At the r2SCAN level, orthorhombic barium oxide BaO$_2$ (Pnma) shows a first moment of the normalized barium partial phonon density of states of 103 1/cm and a first moment of the normalized oxygen partial phonon density of states of 333 1/cm.
At the r2SCAN+rVV10 level, monoclinic lanthanum bismuth indium telluride LaBiIn$_2$Te$_4$ (P2/m) shows a first moment of the normalized lanthanum partial phonon density of states of 97 1/cm, a first moment of the normalized bismuth partial phonon density of states of 53 1/cm, a first moment of the normalized indium partial phonon density of states of 59 1/cm and a first moment of the normalized tellurium partial phonon density of states of 81 1/cm.